WC run on cubic OsGe [P213] finished: median ħω of optical transitions = 2.333 eV
r2SCAN run on orthorhombic CoRu2Mn3As3(010) surface [Amm2], 11.0 Å thin film finished: vacuum work function = 4.23 eV
PBEsol run on InVSe2 [P-6m2], (11-20) surface, 4.9 Å film finished: γ_surf = 0.88 J/m²
r2SCAN run on trigonal Mo2TaSi2C5 [P3m1], neutral C monovacancy (site 4 of 5), pure-element reservoirs, 40-atom supercell finished: formation energy = 1.75 eV
PET-OMAD-S (machine-learned potential) run on monoclinic Al2Zn2Au5(001) surface [C2/m], 20.7 Å thin film (remark: doubtful: the cells may differ in a second way, such as a distortion that only some of them made, so their differences needn't come from the stated change) finished: γ_surf = 0.82 J/m²
r2SCAN+D3(BJ) run on monoclinic GaCsSe2 [C2/c], neutral Ga monovacancy, 32-atom simulation cell finished: net spin magnetisation per cell = 1 μ_B, largest single-site spin moment (m_max) = 0.251 μ_B
MACE-MPA-0 (machine-learned potential) run on Ba2SiSe3S [P21] finished: B_0 = 27 GPa
rev-vdW-DF2 run on monoclinic Al2CuSe3I(010) surface [Cm], 7.8 Å thin film finished: ionization potential = 5.17 eV
r2SCAN run on tetragonal GaIr4La2Si3 [P-4m2], neutral Si monovacancy (5-fold site), 30-atom simulation cell finished: mean outward relaxation of the nearest neighbours around the defect = 0.105 Å, greatest distance moved by any host atom = 0.521 Å
r2SCAN run on monoclinic Mg6STeSe4 [C2/m] finished: B_0 = 65 GPa
r2SCAN run on orthorhombic AlYGeO5 [Pbam], substitutional Si on the Ge site, 1/4 substitution finished: a-axis lattice constant = 7.204 Å, lattice constant b = 8.302 Å, lattice constant c = 5.584 Å, average distance from the impurity site to the 5 nearest atoms = 1.751 Å, per-atom volume change ΔV/V_0 = -1.402 %
PET-OMat-S (machine-learned potential) run on tetragonal Ir2MoMg [P4/mmm], substitutional W on the Mo site, 1/8 substitution finished: substitutional energy = -0.06 eV